Calculated properties

| compound | space group | case | functional | remark | result |
|---|---|---|---|---|---|
| tetragonal Fe4YbGe2 (100) | P42/mnm, No. 136 | 3.5 Å film | GGA-PBEsol | - | mean distance to the nearest neighbour 2.292 Å; distance between the film's outermost nuclei 3.149 Å; shortest distance between two atoms 2.133 Å |
| CsTe4 | P21/c | I substituting for Te (site 3 of 4), 1 in 32 | r2SCAN+D4 | - | calculated widest gap near the Fermi level 0.521 eV; calculated gap between filled and empty levels 0.000 eV |
| orthorhombic Zn3AgBa2Sb4 | C222, No. 21 | substitutional Ge on the Sb site (GeSb) (site 1 of 3), 1 in 12 | GGA-PBEsol | doubtful | density of states within about 0.4 eV of the Fermi level 0.235 states/eV per atom |
| orthorhombic AlZn2NO2 | Cmc21, No. 36 | - | GGA-PBEsol | - | calculated smallest direct gap 1.791 eV |
| tetragonal MgRa2F6 | I4/mmm, No. 139 | neutral vacancy on the Ra sublattice (VRa), 45-atom cell | r²SCAN | - | mean outward shift of the defect site's first shell of neighbours 0.125 Å; largest shift of a host atom 0.250 Å |
| orthorhombic Ti2Zr3N5 (010) | Immm, No. 71 | 4.4 Å film | HSE12s | - | work function 2.56 eV |
| tetragonal NiCs2H4 (100) | I4/mmm, No. 139 | 12.2 Å film | GGA-PBEsol | - | ionization potential 3.03 eV |
| trigonal TlBeSbCl6 | P3, No. 143 | atomically thin sheet, 1 layer | r2SCAN+rVV10 | - | cleavage energy 0.42 J/m2 |
| tetragonal Ni2Co5Fe | I4/mmm, No. 139 | - | EAM (force field) | - | lowest optical phonon at the zone centre (negative if imaginary) 146.2 cm⁻¹ |
| orthorhombic InCu6Si | Pmm2, No. 25 | neutral vacancy on the Cu sublattice (VCu) (site 3 of 4), 32-atom cell | GAM | - | density of states within about 0.4 eV of the Fermi level 0.300 states/eV per atom |
| LaRu2P2 | I4/mmm | (101) surface, 3.8 Å film | GGA-PBEsol | - | mean distance to the nearest neighbour 2.409 Å; distance between the film's outermost nuclei 2.416 Å; shortest distance between two atoms 2.252 Å |
| LaRu2GeN | Cmcm | neutral La vacancy, 30-atom cell | MS0 | - | density of states within about 0.4 eV of the Fermi level 0.579 states/eV per atom |